{"compound": "ordered Rb0.8K0.2H", "space_group": "R-3m, #166", "method": "vdW-DF2", "remark": "doubtful", "effective mass of electrons [m_0]": 0.50}
{"compound": "Hg1 Pb3 S5 Zn1", "space_group": "R3m, #160", "method": "mBEEF", "effective mass of electrons [m_0]": 0.68}
{"compound": "beta-bismuth(III) oxide", "method": "DFT (PBEsol)", "effective mass of electrons [m_0]": 0.29}
{"compound": "IGZO (InGaZnO4)", "space_group": "R3m, #160", "system": "+3% biaxial strain parallel to (11-20)", "method": "DFT (PBEsol)", "effective mass of electrons [m_0]": 0.17, "lab value": "unstrained InGaZnO4 (amorphous): electron mass 0.34 m_e"}
{"compound": "Cl2 H10 N2 O4 Si3", "space_group": "P-1, #2", "method": "HSE06+D3(BJ)", "remark": "doubtful: the cell isn't fully relaxed", "effective mass of electrons [m_0]": 2.02}
{"compound": "C5H3ClN2O2", "space_group": "P1, #1", "system": "4 GPa", "method": "r²SCAN+D3(BJ)", "effective mass of electrons [m_0]": 1.60}
{"compound": "Hg1 S4 Sn1 Zn2", "space_group": "I-42m, #121", "system": "-3% biaxial (001) strain at constant perpendicular cell length", "method": "hybrid DFT (HSE06)", "effective mass of electrons [m_0]": 0.49}
{"compound": "C4H5BrClN3", "space_group": "P-1", "system": "+3% biaxial strain in the (001) plane", "method": "HISS", "effective mass of electrons [m_0]": 3.03}
{"compound": "α-magnesium sesquicarbide", "method": "DFT (r2SCAN)", "effective mass of electrons [m_0]": 0.46}
{"compound": "Al7 As4 Sb3", "space_group": "R3, #146", "method": "HLE17", "effective mass of electrons [m_0]": 0.12}
{"compound": "As1 C1 F5 N2 O1 Te2", "space_group": "P2_1/c, #14", "method": "HISS", "effective mass of electrons [m_0]": 3.65}
{"compound": "C6H2F4O2", "space_group": "P2_1/c, #14", "system": "1 GPa", "method": "rVV10", "effective mass of electrons [m_0]": 0.60}
{"compound": "K3AsS4", "space_group": "I-43m", "system": "on the lattice of Rb3AsS4", "method": "hybrid DFT (HSE06)", "effective mass of electrons [m_0]": 0.47}
{"compound": "CsZn2I5", "space_group": "C2", "method": "hybrid DFT (HSE06)", "effective mass of electrons [m_0]": 0.37}
{"compound": "Mg1 Sc2 Se6 Si1", "space_group": "R-3, #148", "method": "DFT (r2SCAN)", "remark": "doubtful", "effective mass of electrons [m_0]": 1.35}
{"compound": "Al6 B1 N8 Y1", "space_group": "P3m1, #156", "method": "SCAN", "effective mass of electrons [m_0]": 1.59}